Calculated properties

half-Heusler NiScSb (F-43m) was studied in LDA, where its formation energy equals -1.0 eV per atom.

Cd6SeS2Te3 (P31m) was studied in PBE+D3(BJ), where its formation energy equals -0.5 eV per atom.

Ba2PSbO6 (Fm-3m) was studied in PBEsol, where its formation energy equals -2.2 eV per atom.

Within PBE, Ni3Co2Si10 (Immm) is found to have a formation energy of -0.4 eV per atom.

Within PBEsol, MoWV2Te8 (Pmm2) (remark: doubtful: it includes the strain energy of another functional's geometry) is found to have a formation energy of -0.2 eV per atom.

Sn3TiTe8 (R-3m) was studied in LAK (remark: doubtful: it includes the strain energy of another functional's geometry), where its formation energy equals -0.2 eV per atom.

TaCrN2 (R-3m) was studied in LDA (remark: doubtful: it includes the strain energy of another functional's geometry), where its formation energy equals -1.3 eV per atom.

Within PBE, Sr2SnTiO6 (Pmm2) (remark: doubtful: it includes the strain energy of another functional's geometry) is found to have a formation energy of -2.7 eV per atom.

AlGa3As4 (Cm) was studied in SevenNet-0 (machine-learned potential), where its formation energy equals -0.4 eV per atom.

Th5Bi3 (P63/mcm) was studied in r²SCAN, where its formation energy equals -0.5 eV per atom.

Within rSCAN, LiCaHGeO4 (P21) (remark: doubtful: it includes the strain energy of another functional's geometry) is found to have a formation energy of -2.3 eV per atom.

Cu2GaAlO4 (P2/m) was studied in PBEsol (remark: doubtful: it includes the strain energy of another functional's geometry), where its formation energy equals -1.7 eV per atom.

Co4YB (P6/mmm) was studied in PBE, where its formation energy equals -0.3 eV per atom.

SnHf2Ca2Cl5 (Immm) was studied in PBE (remark: doubtful: it includes the strain energy of another functional's geometry), where its formation energy equals -1.3 eV per atom.

TaRbO3 (Amm2) was studied in SevenNet-l3i5 (machine-learned potential), where its formation energy equals -2.6 eV per atom.

Within SevenNet-0 (machine-learned potential), RuPd4PtSi3 (Pm) is found to have a formation energy of -0.6 eV per atom.